OH⁻-mediated Si–O bond scission in the SiO2 model cluster Si(OSiH3)2Cl-OSiH3 in water, associative attack at 1 molar etchant, with 3 more water molecules included explicitly by ωB97M-V/SMD//B3LYP-D4 (remark: this method missed its lab check; the change with temperature is unreliable) -> ΔG‡ at 80 °C (maximum rise in G from the reactants or any prior minimum) 71.6 kJ/mol, log10 of the pseudo-first-order Eyring rate constant per bond in s⁻¹ at 80 °C and 1 mol/L etchant 2.3
Si–O bond cleavage by aqueous OH⁻ at SiF2-O in the SiF2O(SiH2O)2 ring (a cluster model of strained SiO2), associative attack at 1 molar etchant, with 3 more water molecules included explicitly by ωB97M-V/SMD//B3LYP-D4 (remark: this method missed its lab check; the change with temperature is unreliable) -> ΔG‡ at 80 °C (maximum rise in G from the reactants or any prior minimum) 38.8 kJ/mol, log10 of the pseudo-first-order Eyring rate constant per bond in s⁻¹ at 80 °C and 1 mol/L etchant 7.1
wet-etch step in which HF in water breaks the Si-O bond of the SiO2 cluster model Si(OH)3-OSiH3, associative attack at 1 molar etchant, with 2 more water molecules included explicitly by ωB97M-V/SMD//B3LYP-D4 (remark: this method missed its lab check; the change with temperature is unreliable) -> ΔG‡ at 80 °C (maximum rise in G from the reactants or any prior minimum) 73.1 kJ/mol, log10 of the pseudo-first-order Eyring rate constant per bond in s⁻¹ at 80 °C and 1 mol/L etchant 2.0
aqueous cleavage of the Si-O bond of Si-OH at a corner of the cage Si4O6, whose other corners bear H (a cluster model of SiO2) by H3PO4, associative attack at 1 molar etchant, with 3 more water molecules included explicitly by ωB97M-V/SMD//B3LYP-D4 (remark: this method missed its lab check; the change with temperature is unreliable) -> ΔG‡ at 80 °C (maximum rise in G from the reactants or any prior minimum) 64.4 kJ/mol, log10 of the pseudo-first-order Eyring rate constant per bond in s⁻¹ at 80 °C and 1 mol/L etchant 3.3, ΔG‡ at 160 °C (maximum rise in G from the reactants or any prior minimum) 81.5 kJ/mol, log10 of the pseudo-first-order Eyring rate constant per bond in s⁻¹ at 160 °C and 1 mol/L etchant 3.1
aqueous cleavage of the Si-Ge bond of Si(OSiH3)2(GeH3)-GeH3 (a cluster model of SiGe under its native oxide) by F⁻, associative attack at 1 molar etchant, with 3 more water molecules included explicitly by ωB97M-V/SMD//B3LYP-D4 (remark: this method missed its lab check; the change with temperature is unreliable; rough, as its top isn't a saddle; ωB97M-V's barriers for Ge and SiGe are far above those from measured etch rates) -> ΔG‡ at 80 °C (maximum rise in G from the reactants or any prior minimum) 53.8 kJ/mol, log10 of the pseudo-first-order Eyring rate constant per bond in s⁻¹ at 80 °C and 1 mol/L etchant 4.9
the aqueous cleavage of the Si-O bond of Si(OSiH3)2(CH3)-OSiH3 (a cluster model of a low-k organosilicate) by HF2⁻, 3 further explicit waters, etchant at 1 mol/L, associative path by ωB97M-V/SMD//B3LYP-D4 (remark: this method missed its lab check; the change with temperature is unreliable) -> ΔG‡ at 80 °C (maximum rise in G from the reactants or any prior minimum) 72.5 kJ/mol, log10 of the pseudo-first-order Eyring rate constant per bond in s⁻¹ at 80 °C and 1 mol/L etchant 2.1
OH⁻-mediated Ge–Sn bond scission in the GeSn model cluster GeH3-SnH3 in water, direct reaction in 1 M etchant without forming an adduct, 3 extra explicit solvent waters by ωB97M-V/SMD//B3LYP-D4 (remark: this method missed its lab check; the change with temperature is unreliable) -> ΔG‡ at 80 °C (maximum rise in G from the reactants or any prior minimum) 115.7 kJ/mol, log10 of the pseudo-first-order Eyring rate constant per bond in s⁻¹ at 80 °C and 1 mol/L etchant -4.2
aqueous oxidation of the Si-C bond of Si(OH)3-CH2SiH3 (a cluster model of SiC or SiCO) by H2O2 with F⁻, microsolvated by 3 additional waters, 1 M etchant with its components preassociated, oxidation via a stepwise route by ωB97M-V/SMD//B3LYP-D4 (remark: this method missed its lab check; the change with temperature is unreliable) -> ΔG‡ at 80 °C (maximum rise in G from the reactants or any prior minimum) 168.1 kJ/mol, lg(k/s⁻¹) per bond from Eyring theory at 80 °C and c(preassociated etchant) = 1 mol/L -12.0
cleavage of the B–O bond in the borosilicate glass model cluster B(OH)2-OSi(OH)3 by aqueous NH3, associative attack at 1 molar etchant, with 3 more water molecules included explicitly by ωB97M-V/SMD//B3LYP-D4 (remark: this method missed its lab check; the change with temperature is unreliable) -> ΔG‡ at 80 °C (maximum rise in G from the reactants or any prior minimum) 109.4 kJ/mol, log10 of the pseudo-first-order Eyring rate constant per bond in s⁻¹ at 80 °C and 1 mol/L etchant -3.3
oxidation of the Si–C bond in low-k OSG (modeled as a SiF3-CH3 cluster) by H2O2 in water, with 3 extra water molecules treated explicitly, 1 mol L⁻¹ etchant, oxidation via a multistep mechanism by ωB97M-V/SMD//B3LYP-D4 (remark: this method missed its lab check; the change with temperature is unreliable; probably too high, as this functional overestimates saddles with a long O-O bond) -> ΔG‡ at 80 °C (maximum rise in G from the reactants or any prior minimum) 151.1 kJ/mol, log10 of the pseudo-first-order Eyring rate constant per bond in s⁻¹ at 80 °C and 1 mol/L etchant -9.5
the aqueous cleavage of the Sn-O bond of Sn(CH3)(OH)2-OSn(OH)2CH3 (a cluster model of a tin-oxo resist) by Cl⁻, 3 further explicit waters, etchant at 1 mol/L, a path on which the metal first binds the new group by ωB97M-V/SMD//B3LYP-D4 (remark: this method missed its lab check; the change with temperature is unreliable; the metal has fewer neighbors than in many solids, so may react far more easily than its film; the metal may hold too few waters; ωB97M-V's barriers on metals are below measured ones; forms with a further bridge, which can be much lower, were left out) -> ΔG‡ at 80 °C (maximum rise in G from the reactants or any prior minimum) 31.7 kJ/mol, log10 of the pseudo-first-order Eyring rate constant per bond in s⁻¹ at 80 °C and 1 mol/L etchant 8.2
Ge(OSiH3)(SiH3)2-SiH3 + OH⁻(aq) (Ge–Si cleavage, cluster model of SiGe under native oxide), associative attack at 1 molar etchant, with 3 more water molecules included explicitly by ωB97M-V/SMD//B3LYP-D4 (remark: this method missed its lab check; the change with temperature is unreliable; rough, as its top isn't a saddle; ωB97M-V's barriers for Ge and SiGe are far above those from measured etch rates) -> ΔG‡ at 80 °C (maximum rise in G from the reactants or any prior minimum) 102.7 kJ/mol, log10 of the pseudo-first-order Eyring rate constant per bond in s⁻¹ at 80 °C and 1 mol/L etchant -2.3